{"compound": "contact between (111)-oriented fcc Ir and (010)-oriented MnP-type NiSi", "system": "bottom layer named first, 13:3 surface-cell coincidence, residual strain ≤ 2.6%, close-packed rows at 3° to those of the preceding crystal", "method": "PBEsol + Landauer transport", "remark": "the same calculation in r2SCAN missed its lab check on sharp joins of pure metals; an idealized interface", "specific resistance [fΩ m²]": 1.28, "mean electron reflection probability (incident from the lower Ir) [%]": 78.3, "mean electron reflection probability (incident from the upper NiSi) [%]": 27.0, "Landauer conductance per area [×10¹⁵ S/m²]": 0.4105}
{"compound": "Σ19 (116)[1-10] symmetric tilt grain boundary in bcc W", "method": "r2SCAN + Landauer transport", "remark": "this method missed its lab check; may not be converged", "specific resistance [fΩ m²]": 1.31, "mean electron reflection probability [%]": 53.4, "Landauer conductance per area [×10¹⁵ S/m²]": 0.4085}